Computed values

HSE06+D3 run on chalcopyrite zinc silicon diarsenide finished: volume = 20.8 Å³/atom
DFT-r2SCAN run on Ni₂PrBa [Pmmn, orthorhombic], without spin polarization finished: volume = 27.8 Å³/atom
DFT-PBE run on PtBaGe₃(103) [I4mm, tetragonal] finished: surface energy = 0.72 J/m2
DFT-HSE06 run on orthorhombic perovskite lead zirconium oxide [Pbam, orthorhombic] finished: calculated band gap = 3.85 eV
r2SCAN+rVV10 run on BiRb₃Br₆ [R3̄, rhombohedral] finished: net magnetic moment = 0.00 μB/atom
rev-vdW-DF2 run on HfAg₂Cl₆ [P3̄1m, trigonal] finished: density = 4.43 g/cm³, energy above competing phases = 12 meV/atom
r2SCAN run on Ge:Ga ([Ga] = 10^19.88 cm⁻³) grown at 800 °C finished: log10 of the holes per cm³ = 19.88, acceptor level = 0.00847 eV, log10 of the solubility per cm³ = 20.88, supersaturation = -0.691 eV
r2SCAN+rVV10 run on AlBe₂CuTe₄ [P4̄2m, tetragonal] finished: net magnetic moment = 0.00 μB/atom
DFT-r2SCAN run on TiSn2O4 [P42/mbc], (100) surface finished: surface energy = 0.29 J/m2
DFT-r2SCAN run on Ga₃Zr₂(120) [Fdd2, orthorhombic] finished: surface energy = 1.66 J/m2
DFT-r2SCAN run on Co₂BeO₄ [P3̄m1, trigonal] finished: net magnetic moment = 0.00 μB/atom
DFT-r2SCAN run on ScKO₂ [R3̄m, rhombohedral] finished: density = 3.54 g/cm³, energy above competing phases = -108 meV/atom, cohesive energy = 5.66 eV/atom; vs lab value: density 3.46 g/cm³ (α-NaFeO2 type, powder)
DFT-PBE run on PtLa [Cmcm, orthorhombic] finished: calculated band gap = 0.00 eV; vs lab value: band gap 0 eV (a metal, no gap)
DFT-PBE run on GaHf₂Sb₃(111) [P4̄m2, tetragonal] finished: surface energy = 0.95 J/m2
DFT-PBE run on LuB(010) [Cmcm, orthorhombic] finished: work function = 3.44 eV
DFT-r2SCAN run on Bi2B8O15 [P-1] finished: density = 4.11 g/cm³, energy above competing phases = 10 meV/atom, cohesive energy = 6.21 eV/atom